Computed values

Calculations on TiReSe4 (P2/m) with rev-vdW-DF2 yield a mean distance d_avg of the 6 nearest atoms from the Re site of 2.541 Å.

Calculations on TiReSe₂Te₂ (C2/m) with r2SCAN+D3(BJ) yield a mean distance d_avg of the 6 nearest atoms from the Re site of 2.605 Å.

Calculations on ZrTaNbReS₈ (Cm) with r2SCAN+D3(BJ) yield a mean distance d_avg of the 6 nearest atoms from the Re site of 2.420 Å.

Calculations on TaRe₂S₃Se₃ (Cm) with rev-vdW-DF2 yield a mean distance d_avg of the 6 nearest atoms from the Re site of 2.478 Å.

With r2SCAN+rVV10, we obtain for HfReSe₃Te (Pm) a mean distance d_avg of the 6 nearest atoms from the Re site of 2.602 Å.